Compound & Space group & Functional & Bulk modulus B [GPa] \\
\hline
AcLaTe$_{4}$Tl$_{2}$ & P2/m & SevenNet-l3i5 (machine-learned potential) & 26 \\